| Formula | System | Functional | Remark | log10(k_rev/s⁻¹) at 250 °C |
|---|---|---|---|---|
| bare TiN(100) | reaction HfCl4 → HfCl3* + Cl* at a full inhibitor layer of butanethiol (bound by BuSH → C4H9S* + ½ H2; 5.6 per nm²), 1.78 nm² cell, gas at 10 Pa | transition-state theory on optB88-vdW//r2SCAN+rVV10 | not checked against measurements; from a constrained structure, not a true saddle; other bonds change too; the inhibitors move aside, over an unknown barrier; the reference layer relaxed to a lower form; the top may be a constrained point on the way into the layer; with estimated vibrations | -2.4 |
| amorphous HfO2 with 6.7 OH per nm² | reaction [C2H3O2]* + Hf(OtBu)4 → OtBu* + [C2H3O2]Hf(OtBu)3* (Hf(OtBu)4 = tetrakis(tert-butoxo)hafnium) at a full inhibitor layer of acetic acid (bound by AcOH + OH* → C2H3O2* + H2O; 6.7 per nm²), 1.19 nm² cell, gas at 10 Pa | transition-state theory on optB88-vdW//r2SCAN+rVV10 | not checked against measurements; from a constrained structure, not a true saddle; one patch of a glass that a learned potential made; other bonds change too; with estimated vibrations | 11.6 |